Computed values

ScI3 adsorbed on Al/Sc-terminated Al3Sc(111) precovered with 16.4 Al per nm², 1.16 nm² cell; rev-vdW-DF2 (remark: the surface itself rearranges); shortest bond from adsorbate Sc to surface Al 2.88 Å; shortest bond from adsorbate I to surface Al 2.67 Å; longest Sc-I bond length within the adsorbate 2.96 Å
CdMg3Te4 (space group P-43m), Ag-on-Mg substitution, atomically ordered alloy; DD-RSH-CAM (remark: spin-orbit coupling matters here, and is left out; less sure for a partly filled d or f shell; this method missed its lab check); transition level above valence band (+1/0) 0.37 eV; transition level below conduction band (+1/0) 2.99 eV; transition level above valence band (0/-1) 0.73 eV; transition level below conduction band (0/-1) 2.63 eV
homogeneous gas-phase silylation step SiH2I2 + SiHCl3 → SiH2ISiCl3 + HI; transition-state theory with Eckart tunneling on PW6B95-D3(BJ)//ωB97X-D3(BJ) (remark: not checked against measurements); log10 of the rate constant in cm³ molecule⁻¹ s⁻¹ (100 °C, high-pressure limit) -45.0; log10 of the rate constant in cm³ molecule⁻¹ s⁻¹ (200 °C, high-pressure limit) -38.6; log10 of the rate constant in cm³ molecule⁻¹ s⁻¹ (300 °C, high-pressure limit) -34.5; log10 of the rate constant in cm³ molecule⁻¹ s⁻¹ (400 °C, high-pressure limit) -31.5
WN (space group Pm-3m), La interstitial defect; PBEsol on r²SCAN geometries (remark: not checked against measurements; a lower resting form isn't counted); solution energy (against bulk La) 3.22 eV
bare (0001)-oriented Ru, band of the antisymmetric C-H stretch of CH3 bonded to three Ru (2 modes per cell) at the reacting site after the step InMe3 → InMe2* + Me*, simulation cell of 1.0 nm²; rev-vdW-DF2 (remark: the product may have lower forms); mean length of the stretching bonds 1.125 Å
Pd in place of one Rh atom 2.2 Å below the Rh(111) surface; r²SCAN+rVV10 on rescaled rev-vdW-DF2 geometries (remark: the same calculation in rev-vdW-DF2 missed its lab check on pure metals; the slab may have a lower magnetic state); substitution energy (Pd taken from solid Pd, Rh returned to solid Rh) 0.34 eV; segregation energy (from the like site 4.3 Å deep, negative if this site is favored) 0.01 eV
hexagonal La2O3 (space group P-3m1), vacancy of O next to interstitial H, charge -3, spin 1, on the O site with 4 La at a mean 2.39 Å, about C3v symmetry, nucleus: La with 6 O at 2.41 to 2.87 Å, 3.71 Å from the atom with the most spin; HSE (remark: not fully relaxed); net spin on the atom (in its Voronoi cell) 0.123 electrons; net s spin on the atom (in its PAW sphere) -0.002 electrons; net p spin on the atom (in its PAW sphere) 0.007 electrons; net d spin on the atom (in its PAW sphere) 0.040 electrons; net f spin on the atom (in its PAW sphere) 0.010 electrons
ZrHfO4 (space group Pc), W-Si pair (W_Hf–Si_Hf), polar orthorhombic phase, Hf and Zr in alternate (001) planes, charge +1, spin 1/2, about C1 symmetry, nucleus: Si with 4 O at 1.64 to 1.69 Å, part of the defect, 4.15 Å from the atom with the most spin; r²SCAN on HSE06 geometries (remark: the isotropic part lacks core polarization); isotropic ²⁹Si hyperfine coupling a -0.06 MHz; axial ²⁹Si hyperfine coupling b (A∥ = a + 2b) -0.21 MHz
a free-standing (111) film of 6 cation layers cut from monoclinic (P21/c) Hf0.5Zr0.5O2, Hf and Zr in alternate planes, bare, doped with 1 Si for Hf per 49 Å² cell, dopants in the second cation layer; LDA on r²SCAN+rVV10 geometries (remark: the same calculation in r2SCAN+rVV10 missed its lab check); segregation energy from the film's middle (negative if favorable) -0.749 eV per Si
gas-phase protolysis Cu(hfac)(cod) + CH3OH → Cu(CH3O)(cod) + Hhfac, Hhfac: hexafluoroacetylacetone (enol), cod: 1,5-cyclooctadiene, hfac: hexafluoroacetylacetonate; PBE0-D3(BJ)//ωB97X-D3(BJ) (remark: the same calculation in ωB97M-V missed its lab check on transition metals' reaction enthalpies); reaction enthalpy at 298 K 144.4 kJ/mol
the gas-phase oxidative addition Pt(CH3)2 + GeH4 → PtH(GeH3)(CH3)2; ωB97X-D3(BJ) (remark: a species has a lower, rearranged form; the bond is only partly broken in the product); Ge-H distance (broken bond, in the product) 1.76 Å; Ge-H Mayer bond order (broken bond, in the product) 0.45; Pt-Ge distance (new bond in the product) 2.48 Å; Pt-Ge Mayer bond order (new bond in the product) 0.62; Pt-H distance (new bond in the product) 1.68 Å; Pt-H Mayer bond order (new bond in the product) 0.48
reactant complex of the gas-phase protolysis SiH(N(CH3)2)3 + HCOOH → Si(N(CH3)2)3(OCHO) + H2, singlet state; PW6B95-D3(BJ)//ωB97X-D3(BJ) (remark: not checked against measurements); enthalpy at 298 K relative to the separated reactants -41.0 kJ/mol
cubic Y2O3 (space group Ia-3), Si-N pair (Si_Y–N_O), charge -1, spin 1/2, on the Y site with 6 O at a mean 2.28 Å, about C1 symmetry, nucleus: Y with 6 O at 2.22 to 2.78 Å, 3.89 Å from the atom with the most spin; HSE (remark: this charge is never the stable one); net spin on the atom (in its Voronoi cell) 0.217 electrons; net s spin on the atom (in its PAW sphere) 0.015 electrons; net p spin on the atom (in its PAW sphere) 0.041 electrons; net d spin on the atom (in its PAW sphere) 0.088 electrons; net f spin on the atom (in its PAW sphere) 0.003 electrons
saddle point for the gas-phase TaHI4 + AlH3 → TaH2I3 + AlH2I ligand-exchange reaction, step 2 of the 2-step path with 2S+1 = 1; ωB97X-D3(BJ); Al-I distance (bond that the reaction forms) 2.61 Å; Al-I Mayer bond order (bond that the reaction forms) 0.69
adsorbed AlH(CH3) on the Al-terminated RuAl(100) slab with a preadsorbed acac coverage of 2.5 nm⁻², 1.61 nm² cell, acac: acetylacetonate; rev-vdW-DF2 (remark: this method missed its lab check on clean surfaces); formation energy (against Al(s) and CH4(g)) -0.72 eV
a-InGaZnO4 terminated by OH at an areal density of 6.9 nm⁻², band of the symmetric C-H stretch of CH3 bonded to C (2 modes per cell) at the reacting site before the step O-H* + O-SiH2(NEt2)* → (O)2SiH2* + HNEt2 (earlier: SiH2(NEt2)2 binds at O-H and loses NEt2 as HNEt2), simulation cell of 1.2 nm²; rev-vdW-DF2 (remark: not checked against measurements; one small patch, and a learned potential made the glass); infrared intensity (per cell, field normal to the surface) 9.3 km/mol
MoP (space group P-6m2), free-standing [0001] nanowire (d = 1.18 nm), 24 atoms per unit cell, composition Mo12P12; RPBE on rescaled r²SCAN geometries (remark: functionals differ widely on its moments); largest atomic magnetic moment 0.26 μB; lowest atomic magnetic moment (negative if opposed to the largest) -0.26 μB; net sum of the atomic magnetic moments (per 24-atom cell) 0.00 μB
AlN (P63mc) with Pb on 2.78% of the Al sites (1.3×10²¹ cm⁻³), periodic array of neutral dopants, at the undoped r2SCAN lattice, no spin-orbit coupling; TASK on r²SCAN geometries (remark: not checked against measurements); mean energy of the minority-spin Pb p level in the conduction band (above the valence band edge) 6.50 eV; bottom of the minority-spin Pb p level in the conduction band (above the valence band edge) 6.26 eV; top of the minority-spin Pb p level in the conduction band (above the valence band edge) 6.71 eV; filling of the minority-spin Pb p level in the conduction band 0.0 %; share on Pb of the minority-spin Pb p level in the conduction band 29 %
rutile TiO2 (space group P42/mnm), Pt on Ti's site, charge 0, atom: O with 2 Ti at 1.95 to 1.96 Å and 1 Pt at 1.98 Å, 2.0 Å from the defect; r²SCAN; Bader charge of O (ground state) -1.05 e; change in the Bader charge of O (from the perfect crystal) 0.12 e
H3PO4 attack on a MoO2(OH)-OMoO2OH cluster representing MoO3 with Mo–O bond rupture in aqueous medium, with 3 extra explicit water molecules and 1 M etchant, route where the new group first attaches to the metal; LC-ωPBE-D3(BJ)/SMD//B3LYP-D4 (remark: this method missed its lab check; the metal has fewer neighbors than in many solids, so may react far more easily than its film; the metal may hold too few waters; ωB97M-V's barriers on metals are below measured ones; forms with a further bridge, which can be much lower, were left out); Gibbs energy barrier at 25 °C (largest rise from the reactants or any minimum reached first) 34.7 kJ/mol; log10 of the Eyring rate per bond in s⁻¹ (25 °C, 1 mol/L of etchant) 6.7
Ge(111) with a monolayer of H (one on each outermost Ge atom), etch step (*Ge)SiH(OH)2 + HCl(g) → *GeH + SiHCl(OH)2(g) (HCl breaking the last Si-Ge back bond), in-plane cell area of 1.25 nm²; transition-state theory on HSE06-D3(BJ)//r²SCAN+rVV10 (remark: r2SCAN+rVV10 missed its lab check on barriers); log10 of the rate of crossing the barrier in s⁻¹ (from the gas at 1 Torr, per free site, 25 °C) -13.4; log10 of the rate of crossing the barrier in s⁻¹ (from the gas at 1 Torr, per free site, 250 °C) -6.8; log10 of the rate of crossing the barrier in s⁻¹ (from the gas at 1 Torr, per free site, 600 °C) -3.2; log10 of the rate constant of crossing the barrier in s⁻¹ (from the adsorbed state, 25 °C) -8.6; log10 of the rate constant of crossing the barrier in s⁻¹ (from the adsorbed state, 250 °C) 0.2; log10 of the rate constant of crossing the barrier in s⁻¹ (from the adsorbed state, 600 °C) 4.8
amorphous gallium-zinc oxide (2:1 Ga:Zn), Ga atom (bonded to 4 O; 2.85 Å from the defect) at interstitial H (charge -1; as a hydroxyl; nearest metals Ga at 2.4 Å, Ga at 2.4 Å, Ga at 2.6 Å, Ga at 2.9 Å and Ga at 3.0 Å); HSE06 on r²SCAN geometries (remark: such values missed their lab check; a learned potential made the glass; metals trap two of the electrons; includes a lasting rearrangement of the glass); quadrupole coupling C_Q of ⁷¹Ga 18.6 MHz
alpha-Al2O3 (space group R-3c), Ru interstitial defect, charge -1, spin 1/2, about C1 symmetry, nucleus: Al with 4 O at 1.78 to 2.00 Å and 1 Ru at 2.28 Å, 2.28 Å from the atom with the most spin; PBEsol on HSE06 geometries (remark: this charge is never the stable one; the isotropic part lacks core polarization); isotropic ²⁷Al hyperfine coupling a -9.56 MHz; axial ²⁷Al hyperfine coupling b (A∥ = a + 2b) 1.04 MHz
monoclinic HfO2 (space group P21/c), Sr-S pair (Sr_Hf–S_O), charge +1, spin 1/2, on the O site with 3 Hf at a mean 2.08 Å, about C1 symmetry, nucleus: Hf with 6 O at 2.02 to 2.21 Å and 1 S at 2.49 Å, 2.49 Å from the atom with the most spin; PBEsol on HSE06 geometries (remark: this charge is never the stable one); net spin on the atom (in its Voronoi cell) 0.006 electrons